Calculated properties

gas-phase dissociation CH2=CMeCOOMe → CH3OCO + CH3CCH2, parent molecule: methyl methacrylate | r2SCAN-D4//ωB97X-D3(BJ) (remark: not checked against measurements) | BDE at 0 K 4.04 eV
amorphous oxide with a metal composition of In:Ga:Zn = 3:1:1, Ga atom (bonded to 5 O; to 4 O without the defect; 3.50 Å from the defect) at interstitial H (charge -1; as a hydroxyl; nearest metals In at 2.7 Å, In at 2.8 Å, In at 2.9 Å, In at 3.0 Å and Zn at 3.1 Å) | r²SCAN (remark: not checked against measurements; a learned potential made the glass; metals trap two of the electrons, and in HSE06 such forms are almost never as stable as charge +1; includes a lasting rearrangement of the glass; without the cell's charged background, about 0.2 eV higher per unit of positive charge; with the core hole its sign may differ) | initial-state Ga 1s core-level shift (CLS) from the mean Ga binding energy in the defect-free film 0.50 eV | initial-state chemical shift of the Ga 1s XPS binding energy from the same atom's defect-free value 0.11 eV
isolated neutral Na–As atom pair, most stable electronic state found within the spin-unrestricted approach | scalar-relativistic r2SCAN (remark: spin-contaminated, so the true ground state's may differ) | number of spin-up minus spin-down electrons with the atoms 0.6 Å apart 0.00
β-Si3N4(0001) with surface group densities of 6.0 nm⁻² for NH2 and 6.0 nm⁻² for NH, etch step (*N)ZrF3 + H2O(g) → *NH + ZrF3(OH)(g) (H2O breaking the last Zr-N back bond; once the site has reacted with 2 HF; Zr in place of the reacting Si atom; the site also has a dative bond to *NH2), A_cell = 1.50 nm² | r2SCAN+rVV10 | newly formed N–H bond distance in the product state 1.01 Å
reaction Al(acac)(CH3)2* → Al(acac)(CH3)* + CH3* on Al/Co-terminated CoAl(110), acac: acetylacetonate | optB88-vdW//rev-vdW-DF2 (remark: this method puts whole depositions too far uphill; the program warned about an electronic state) | ΔE of reaction with adsorbates at infinite separation -0.45 eV
Ru(0001) slab with an ordered (2×2) overlayer of O adatoms in threefold hcp positions (¼ monolayer), surface Ru atom (bonded to 9 Ru, and to F of the adsorbate; 1.2 Å below the adsorbate-free surface's top heavy atom) beside intact adsorbed SiMe3F, surface concentration Γ = 0.99 nm⁻² | r2SCAN on r2SCAN+rVV10 geometries | ground-state Bader charge of Ru 0.13 e | Ru Bader charge (core-hole state, incl. hole charge) -0.15 e
hydroxylated monoclinic HfO2(-111) with terminal and bridging OH densities of 2.3 and 2.3 nm⁻² respectively, band of the N-H stretch of NH bonded to C and Hf (one mode per cell) at the reacting site after the step OH* + aniline → NHPh* + H2O, 1.3 nm² per periodic cell | GGA-PBEsol (remark: such values missed their lab check in r2SCAN+rVV10; the product may have lower forms) | harmonic frequency 3413 cm^-1
Si dangling bond (backed by three C) with added F near the interface of nitrided SiO2 on the polar faces of 4H-SiC, 0.7 Å into the 4H-SiC from interface 1, the Si face, (0001), of 4H-SiC against nitrided SiO2 | HSE (remark: one site in one model; the site was built around H, so may be tight; a lower structure may be missing; not checked against measurements) | binding energy of F relative to a free F atom (positive if bound), charge state 0 before and after binding 6.40 eV | fluorine binding energy referenced to the isolated atom (εF = E_VBM of 4H-SiC, positive if favorable) 4.86 eV | BE w.r.t. free F atom (positive = bound, midgap EF in 4H-SiC) 6.40 eV | energy cost of removing the bound F as a free atom with EF at the conduction band edge of 4H-SiC 6.10 eV